Q: What does r2SCAN+rVV10 on rescaled r2SCAN geometries give for He trapped at a vacancy of C in Ti2AlC (P6_3/mmc, hexagonal) (He adjacent to 3 Ti) (remark: not checked against measurements)?
A: The binding energy of interstitial helium to the vacancy excluding ZPE (positive for attraction) is 0.19 eV and the trapping energy of interstitial helium at the vacancy (positive if trapping is favourable, including r2SCAN zero-point energy) is 0.17 eV.

Task: estimate the RPBE on rescaled r2SCAN geometries result for He trapped at a vacancy of Al in Ni3Al (Pm-3m, cubic) (He adjacent to 12 Ni) (remark: not checked against measurements; run without spin, though r2SCAN would give the crystal moments).
Answer: binding energy of interstitial helium to the vacancy excluding ZPE (positive for attraction) 2.71 eV and trapping energy of interstitial helium at the vacancy (positive if trapping is favourable, including r2SCAN zero-point energy) 2.69 eV